Simulation summary

compound & symmetry & functional & formation energy referenced to the C2 phases of SnGe$_{2}$O$_{6}$ and SnSi$_{2}$O$_{6}$ [meV/atom] \\
\hline
SnSiGeO$_{6}$ & P1 & vdW-DF & 7.725 \\